Simulation summary

We ran rev-vdW-DF2 on CH3 adsorbed on Al/Rh-terminated RhAl(110) precovered with 7.9 CH3 per nm² (1.01 nm² cell) (remark: this method missed its lab check on clean surfaces) and found that its E$_{ads}$ (negative if bound) is -0.94 eV and its change in adsorption energy relative to the clean surface (positive = weaker binding) is 0.99 eV.